DFT results

Th2Ir5B4 in Fmmm | r2SCAN | density: 15.46 g/cm^3 | ΔE vs. competing phases: 27 meV/atom | E_coh: 7.33 eV atom⁻¹ | N(EF): 0.26 per eV per atom
LiZrSb in P4/nmm | r2SCAN | density: 5.02 g/cm^3 | ΔE vs. competing phases: 214 meV/atom | E_coh: 3.84 eV atom⁻¹ | N(EF): 0.66 per eV per atom